Simulation summary

[r²SCAN+rVV10] a free-standing (011) film of 12 cation layers cut from antipolar orthorhombic (Pbca) Hf0.5Zr0.5O2, indexed on a 10.0 × 5.2 × 5.1 Å cell, Hf and Zr in alternate planes, bare (remark: not checked against measurements): diagonal component of the surface stress tensor along the 7.29 Å cell edge (tension positive) = 5.54 N/m, surface stress perpendicular to the 7.29 Å cell edge (tensile positive) = -0.68 N/m, absolute value of the shear surface stress τxy with x parallel to the 7.29 Å lattice vector = 1.65 N/m
[r²SCAN with semicore states] amorphous In-Ga-Zn oxide (In:Ga:Zn = 2:1:2), O atom (bonded to 2 In and 2 Zn at 1.94 to 2.17 Å), defect-free, quenched sample 5 (remark: such values missed their lab check; a learned potential made the glass): oxygen-17 quadrupolar coupling C_Q = -1.88 MHz
[HSE06] V_O near the Al₂O₃/GaAs(001) interface (As-terminated GaAs), 4.7 Å into amorphous Al₂O₃ from interface 1, the upper As-terminated GaAs(001) face against Al₂O₃, site bonded to 2 Al (remark: one site in one model; shallow levels aren't counted): charge state stable throughout the band gap of GaAs = 0.00 e
[HSE06-D3(BJ)//r²SCAN+rVV10] otherwise H-covered Ge(001)-2×1, reaction GeH3SiH3(g) → GeH3* + SiH3* (dissociative adsorption) at the two atoms of one dimer (bare Ge and bare Ge), 2.56 nm² cell (remark: not checked against measurements): adsorption energy before reaction, E(adsorbed) − E(separated) = -0.72 eV, overall reaction energy, from the separated reactants to the product = -2.33 eV
[HSE06] monoclinic HfO₂, Ta substituting for Hf next to Al substituting for Hf, charge-state-specific ground-state geometry (remark: the pair may not be bound; not checked against measurements): defect relaxation volume in charge state -2 at EF = E_VBM = -2.7 Å3, defect relaxation volume in charge state -2 at EF = E_CBM = -2.8 Å3
[r2SCAN] R3m-phase InGaZnO₄ doped on the Ga site at Ta/(Ta + Ga) = 11.1 at.% (1.4×10²¹ Ta atoms/cm³), ordered uncharged dopants of point symmetry m, crystal with separate gallium and zinc layers, r2SCAN-optimized lattice of the undoped material, spin-orbit effects ignored (remark: the same calculation in HSE06 missed its lab check; another form is close in energy, and other methods may prefer it): optical bandgap increase with EF raised rigidly in the undoped host bands to give the same electron count = 1.882 eV, electron effective mass from the plasma frequency (undoped host, rigid bands, same n) = 0.639 mₑ, unscreened plasma energy of the undoped host in the rigid-band approximation at the same electron concentration = 2.42 eV
[PBEsol] polar orthorhombic (Pca21) Hf₀.₇₅Zr₀.₂₅O₂ with La on 12.5% of the cation sites and compensating vacancies on 3.12% of the O sites, no applied stress, Hf₂₁Zr₇La₄O₆₂ quasirandom supercell (one configuration), homogeneous reversal via polar-spacer layer interchange (remark: not checked against measurements): energy barrier for polarization reversal = 86.6 meV per formula unit, relative energy of the reversed state (initial state = 0, dopants not redistributed) = 81.2 meV per formula unit, spontaneous polarization Ps (half the switched charge along c) = 39.6 μC/cm2
[RPBE at r²SCAN's lattice] zinc-blende InP (F-43m), O on P's site next to Si on In's site, charge 0, Cs symmetry, local vibrational mode: the 3rd highest of 8: harmonic mode frequency ω (64-site supercell, Brillouin zone sampled at one point) = 396 cm^-1
[r2SCAN] Al3 Nb1 (I4/mmm), D0₂₂ structure, uniaxial strain normal to (001), lateral dimensions fixed: stored elastic energy at 1.2% elongation = 2.0 meV atom⁻¹, stored elastic energy at 3% elongation = 12.3 meV atom⁻¹, stored elastic energy at 6% elongation = 46.6 meV atom⁻¹, stored elastic energy at 9% elongation = 99.1 meV atom⁻¹, stored elastic energy at 12% elongation = 166.3 meV atom⁻¹, stored elastic energy at 15% elongation = 244.8 meV atom⁻¹
[r²SCAN+rVV10] initially bare α-Al2O3(1-102), after replacing 6.6 O per nm² by S, 1.22 nm² cell (remark: a rebuilt layer, which a real surface needn't reach): Bader charge state (average net charge) of newly added S attached to 3 Al = -1.57 e, average S-Al distance for added S with 3 bonded Al neighbors = 2.341 Å
[r²SCAN on r²SCAN+rVV10 geometries] borophosphosilicate glass with a 3:2:14 molar ratio of boron to phosphorus to silicon (model composition Si₂₈B₆P₄O₇₅), reaction Si-O + H2S → Si-SH + H-O of one molecule with one Si-O bond, site selected as typical, Si–O distance 1.61 Å, first shell of 4 O for the attacked Si and 2 Si for the leaving O, Si–O–Si = 150° (remark: barely checked against measurements; the glass is a bond-switching model; probably about 0.2 eV too low, to judge by coupled cluster on molecules): TS energy (relative to the isolated molecule and bare glass) = 2.54 eV, energy barrier relative to the most stable pre-reaction complex at the bond = 2.56 eV
[RPBE on r²SCAN+rVV10 geometries] W(110)/w-Al₀.₆₇Sc₀.₃₃N(0001)/W(110) capacitor in short circuit, 8 cation planes thick, ordered alloy with zigzag chains of the rarer cation, bcc W strained to fit the film, abrupt single-domain model, with 1/3 N added for each outermost cation at its top interface, polarized toward the top interface (remark: the same calculation in HSE06 missed its lab check): electron SBH at the interface on the tail side of the polarization vector = 0.82 eV, electron SBH at the interface on the head side of the polarization vector = 1.43 eV, hole injection barrier at the electrode from which the polarization points away = 2.18 eV, Φp (P pointing toward the interface) = 1.57 eV